Calculated properties

Within RPBE//r2SCAN+rVV10, the removal of one surface atom as SiCl2(g) on initially clean Si(100)-p(2×2) with buckled dimers after adsorption of 5.1 Cl atoms per nm² (simulation cell with a 1.18 nm² cross-section parallel to the surface) (remark: not checked against measurements; an upper bound) is found to have a lowest removal energy found among the sites, with any ligands supplied by the surface of 4.00 eV.